{"formula": "(001) AlPt6Y2 surface", "sg": "C2/m, No. 12", "case": "3 Pt termination above Y", "xc": "r2SCAN", "Δz of surface Pt (positive away from the slab center) [angstrom]": -0.06}
{"formula": "(001) CuTb2KS4 surface", "sg": "Cmcm, No. 63", "case": "half a layer of KCuS termination above S", "xc": "r2SCAN", "Δz of surface S (positive away from the slab center) [angstrom]": 0.06, "Δz of surface K (positive away from the slab center) [angstrom]": -0.33, "Δz of surface Cu (positive away from the slab center) [angstrom]": -0.25}
{"formula": "(010) AlMnTeO6 surface", "sg": "C2/c, No. 15", "case": "Al termination above 2 O and TeO2", "xc": "r2SCAN+U", "Δz of surface Al (positive away from the slab center) [angstrom]": -0.33}
{"formula": "(100) defect chalcopyrite Ga2ZnTe4 surface", "sg": "I-4, No. 82", "case": "2 Te termination above ZnGa2", "xc": "r2SCAN+rVV10", "Δz of surface Te (positive away from the slab center) [angstrom]": 0.11}
{"formula": "(010) Sn2AgSb3 surface", "sg": "Cc, No. 9", "case": "AgSnSb2 termination above Sn2Sb2", "xc": "r2SCAN+rVV10", "Δz of surface Ag (positive away from the slab center) [angstrom]": -0.56, "Δz of surface Sn (positive away from the slab center) [angstrom]": -0.59, "Δz of surface Sb (positive away from the slab center) [angstrom]": 0.14}
{"formula": "(101) AlSr2BaO4F surface", "sg": "I4/mcm, No. 140", "case": "half a layer of O2F termination above Sr, O, BaAl, O, Sr, O2F and Sr", "xc": "r2SCAN", "Δz of surface O (positive away from the slab center) [angstrom]": -0.40, "Δz of surface F (positive away from the slab center) [angstrom]": -0.15}
{"formula": "TiMn2", "sg": "P63/mmc", "case": "(10-10) surface, ending in Mn over 2 Ti", "xc": "r2SCAN", "Δz of surface Mn (positive away from the slab center) [angstrom]": 0.16}
{"formula": "GeBr2F10", "sg": "P21/c", "case": "(010) surface, ending in F over F and Br", "xc": "r2SCAN+rVV10", "Δz of surface F (positive away from the slab center) [angstrom]": 0.16}
{"formula": "(101) Zn2Cd2Te3Se surface", "sg": "C2, No. 5", "case": "Zn2Cd2Te3Se termination above Zn2Cd2Te3Se", "xc": "r2SCAN+rVV10", "Δz of surface Te (positive away from the slab center) [angstrom]": 0.24, "Δz of surface Cd (positive away from the slab center) [angstrom]": -0.55, "Δz of surface Zn (positive away from the slab center) [angstrom]": -0.55, "Δz of surface Se (positive away from the slab center) [angstrom]": 0.09}
{"formula": "B2 PdBe", "sg": "Pm-3m", "case": "(110) surface, ending in PdBe over PdBe", "xc": "r2SCAN", "Δz of surface Pd (positive away from the slab center) [angstrom]": -0.04, "Δz of surface Be (positive away from the slab center) [angstrom]": -0.01}
{"formula": "(010) WBa2O3F4 surface", "sg": "Cc, No. 9", "case": "BaO termination above F", "xc": "r2SCAN", "Δz of surface Ba (positive away from the slab center) [angstrom]": -0.18, "Δz of surface O (positive away from the slab center) [angstrom]": 0.02}
{"formula": "(100) Nb2Si surface", "sg": "Pnma, No. 62", "case": "half a layer of Si termination above Nb", "xc": "r2SCAN", "Δz of surface Si (positive away from the slab center) [angstrom]": -0.12}
{"formula": "(010) NbMnO4 surface", "sg": "C2/m, No. 12", "case": "NbMnO4 termination above NbMnO4", "xc": "r2SCAN+U", "Δz of surface Mn (positive away from the slab center) [angstrom]": 0.13, "Δz of surface Nb (positive away from the slab center) [angstrom]": -0.07}
{"formula": "CaPdTeO6", "sg": "P-31c", "case": "(0001) surface, ending in half a plane of Ca over 3 O", "xc": "r2SCAN", "Δz of surface Ca (positive away from the slab center) [angstrom]": -0.52}
{"formula": "(001) Cu2PO4F surface", "sg": "C2/c, No. 15", "case": "half a layer of Cu termination above OF, 2 O, Cu, O, P, P, O, Cu, 2 O, OF, 2 Cu and OF", "xc": "r2SCAN", "Δz of surface Cu (positive away from the slab center) [angstrom]": -0.70}
{"formula": "(110) B2 MoW surface", "case": "MoW termination above MoW", "xc": "r2SCAN", "Δz of surface W (positive away from the slab center) [angstrom]": -0.11, "Δz of surface Mo (positive away from the slab center) [angstrom]": -0.06}